Simulation summary

Compound & Space group & Case & Functional & Remark & Result \\
\hline
Ru3Hf3As2P & No. 174 & (11-20) plane strained biaxially by -1.5% & PBE & - & density of states within about 0.2 eV of the Fermi level 0.552 states/eV per atom \\
CuPbO2 & No. 123 & - & PBE & - & density of states within about 0.2 eV of the Fermi level 0.352 states/eV per atom; mean Fermi velocity 4.436 10⁵ m/s; shear modulus (Hill average) 48.05 GPa; Young's modulus (Hill average) 125.7 GPa; elastic constant C11 214.4 GPa; elastic constant C12 113.5 GPa \\
W3Ti & No. 10 & under uniaxial strain of -1.5% in the [001] direction & PBE & - & density of states within about 0.2 eV of the Fermi level 0.823 states/eV per atom; energy relative to the unstrained cell 2.669 meV/atom; uniaxial stress, positive in tension -3.903 GPa \\
InSe & No. 186 & - & revTPSS & - & density of states within about 0.2 eV of the Fermi level 0.394 states/eV per atom \\
CSi7 & No. 6 & - & PBE & - & density of states within about 0.2 eV of the Fermi level 0.076 states/eV per atom \\
TaSiC2 & No. 186 & - & r2SCAN & - & density of states within about 0.2 eV of the Fermi level 0.333 states/eV per atom \\
La2FeScO6 & P4/mmm & - & PBE & - & density of states within about 0.2 eV of the Fermi level 0.406 states/eV per atom; spin polarisation near the Fermi level -78.65 % \\
CuGaAl & Fmmm & - & LDA & - & density of states within about 0.2 eV of the Fermi level 0.328 states/eV per atom \\
CuSnPF & No. 123 & - & SCAN & - & density of states within about 0.2 eV of the Fermi level 0.132 states/eV per atom \\
MgGa2P2 & R-3m & - & LDA & - & density of states within about 0.2 eV of the Fermi level 0.074 states/eV per atom \\
NiFe2 & No. 164 & - & LDA & - & density of states within about 0.2 eV of the Fermi level 1.039 states/eV per atom; mean Fermi velocity 2.864 10⁵ m/s; spin polarisation near the Fermi level -50.67 %; largest spin moment on one atom 2.466 μB \\
Pb2TeS & No. 46 & - & PBE & doubtful & density of states within about 0.2 eV of the Fermi level 0.144 states/eV per atom \\